- LiCl, (110) film, about 7 Å thick, with Ag for the outermost Li: HSE06@PBE computed bandgap 3.5 eV
- MoRuAl4 in Cmmm, Pb substituting for Al (next to 9 Al, 2 Mo and 3 Ru), 1 in 24: r2SCAN+rVV10 (remark: doubtful: it includes the strain energy of another functional's geometry) substitutional energy 1.9 eV
- Al3BAs4 in R3m, (11-20) surface, 9.6 Å film: DFT-PBE computed minimum direct energy gap 0.663 eV
- magnesium zinc oxide (Mg2ZnO3) in P-6m2, No. 187, gold incorporated on the magnesium sublattice (AuMg) (site 3 of 3), 1 of 16 replaced: HSE06@PBE computed gap between the highest occupied and lowest unoccupied levels 1.722 eV, M_tot per cell 1 μB, largest single-site spin moment (m_max) 0.430 μB
- sodium chromium selenide (NaCrSe2) in R-3m, No. 166, platinum incorporated on the chromium sublattice (PtCr), 25% Pt doping: DFT-PBEsol (remark: doubtful: the moment doesn't fit the electron count, so bands are partly filled on this k-mesh) M_tot per cell 8.474 μB, largest single-site spin moment (m_max) 2.744 μB
- cubic perovskite SrFeO3 in Pm-3m: DFT-PBEsol average volume per atom 11 Å3/atom
- Mg4ZnO5, (100) film, about 9 Å thick ({211} on the underlying cubic axes), with Sn for the outermost Mg: DFT-PBEsol average nearest-neighbor distance 2.020 Å, vertical distance between the top and bottom atoms 8.173 Å, distance from a substituent to the closest unsubstituted atom of the slab 2.113 Å
- ZrTiSi2 in P21/m, neutral Zr vacancy, 32-atom cell: DFT (LDA) mean density of states in a window of roughly ±0.4 eV centred on EF 0.454 states/eV per atom